DFT results

[HSE06 ΔSCF on r2SCAN+rVV10 geometries] bare monoclinic ZrO2(-111), surface Zr atom (bonded to 6 O, and to Cl of the adsorbate; 1.0 Å below the adsorbate-free surface's top heavy atom; one of 2 alike) beside intact adsorbed MoO2Cl2, coverage 0.75 per nm² (remark: its lab check passed, but had no case like this; at best metastable, as a reacted form is lower; less sure for a transition metal in a compound): XPS chemical shift of Zr 3d5/2 from the substrate component = 0.08 eV